First-principles data

Within DFT-r2SCAN, Y3Ag3Al7Ge in P1 (far pair) is found to have a DOS within ~0.4 eV of E_F of 0.367 states/eV per atom. Sb incorporated on the As sublattice (Sb_As) in cubic Cu3AsSe4 in P-43m (sublattice concentration 1/8) was studied in DFT-PBEsol, where its DOS within ~0.4 eV of E_F equals 0.441 states/eV per atom. Sb substituting for Ta (13-fold site) in Ta2Se in P4/nmm (12.5% Sb) was studied in rev-vdW-DF2 (remark: doubtful: the average over energy may be far from the value at the Fermi level itself, and can even change the other way), where its DOS within ~0.4 eV of E_F equals 0.526 states/eV per atom. Within r²SCAN+SOC, triclinic La8CuSn2 in P-1 is found to have a DOS within ~0.4 eV of E_F of 1.055 states/eV per atom. A neutral F interstitial defect (F_i) in orthorhombic TiMo3Te8 in Pmm2 (24-atom supercell) was studied in vdW-DF3-opt2, where its DOS within ~0.4 eV of E_F equals 0.348 states/eV per atom. Within LDA (VWN), W incorporated on the Nb sublattice (W_Nb) in cubic perovskite BaNbO3 (sublattice concentration 1/7) is found to have a DOS within ~0.4 eV of E_F of 0.260 states/eV per atom. Within DFT (LDA), HfMoN2 in P312 is found to have a DOS within ~0.4 eV of E_F of 0.331 states/eV per atom. Within DFT-PBEsol, Sb incorporated on the Mo sublattice (Sb_Mo) in tetragonal TaMoN in P4/nmm (with 25% antimony) is found to have a DOS within ~0.4 eV of E_F of 0.402 states/eV per atom. monoclinic Rh2PdPtO4 in P2/m was studied in DFT-r2SCAN, where its DOS within ~0.4 eV of E_F equals 0.168 states/eV per atom and its E_mix (ref. RhPdO2 and RhPtO2, both R-3m) equals -0.036 meV atom⁻¹. A neutral Pt vacancy (V_Pt) in tetragonal BaPtSn3 in I4mm (25-atom supercell) was studied in optB88-vdW, where its DOS within ~0.4 eV of E_F equals 0.380 states/eV per atom. Within DFT-PBEsol, a neutral Cu-on-Zn antisite in PdCuZn2 in P4/mmm (32-atom cell) is found to have a DOS within ~0.4 eV of E_F of 0.330 states/eV per atom. Within SCAN, CaAg2AlS4 in I-42m is found to have a DOS within ~0.4 eV of E_F of 0.252 states/eV per atom. Within DFT-HSE06, tetragonal Hf2AlGe4 in P-4m2 is found to have a DOS within ~0.4 eV of E_F of 0.228 states/eV per atom, an isotropic shear modulus μ (Hill approximation) of 60.71 GPa, a Young's modulus (Voigt–Reuss–Hill average) of 153.7 GPa, an elastic constant C11 of 173.6 GPa, an elastic constant C12 of 103.3 GPa and an elastic constant C13 of 75.36 GPa. A neutral Pt vacancy (V_Pt) (site 2 of 2) in trigonal SnPt3Se8 in P-3m1 (36-atom supercell) was studied in SCAN+rVV10, where its DOS within ~0.4 eV of E_F equals 0.305 states/eV per atom. Ag incorporated on the Pt sublattice (Ag_Pt) (10-fold site) in triclinic Pt8Al2Si in P-1 (sublattice concentration 1/24) was studied in mBEEF, where its DOS within ~0.4 eV of E_F equals 0.411 states/eV per atom. A neutral Si-on-Ni antisite (Si_Ni) in trigonal Ti2CoNi2Si4 in P-3m1 (36-atom supercell) was studied in DFT-PBEsol, where its DOS within ~0.4 eV of E_F equals 0.383 states/eV per atom.